Simulation summary

We ran DFT (r2SCAN) on interstitial Si in diamond cubic Si in Fd-3m (charge +2, Td symmetry, atom: the defect's Si, with 10 Si as neighbours) and found that its single-atom spring constant k_max along the stiffest direction with all other atoms clamped is 6.02 eV/Å², its second-largest eigenvalue of the single-atom Hessian (all other atoms frozen) is 6.00 eV/Å² and its smallest eigenvalue of the on-site force-constant matrix with all other atoms held fixed is 5.98 eV/Å². When an F atom (bonded to Si of the surface) of reacted ClF3 (split into ClF2HO (with OH from the slab, with no bond to the surface) and F (on Si)) on α-cristobalite SiO₂(101) surface with 4.9 single silanol groups per nm² (coverage 0.61 per nm²) is calculated with PBEsol ΔSCF on r2SCAN+rVV10 geometries (remark: not checked against measurements; other products may be lower), the F 1s XPS chemical shift from gas-phase ClF₃ (reference averaged over its chemically distinct F atoms bonded to Cl) is -0.75 eV.